Computed values

Stillinger-Weber (force field) gives cubic gallium nitride (+1.5% uniaxial strain along [111], other dimensions held) a lowest zone-center optical phonon frequency (negative if imaginary) of 854.6 1/cm.
PET-OMat-S (machine-learned potential) gives Co3Ir2Si10 in R-3m (remark: without LO-TO splitting) a highest optical phonon frequency at Γ of 357 1/cm.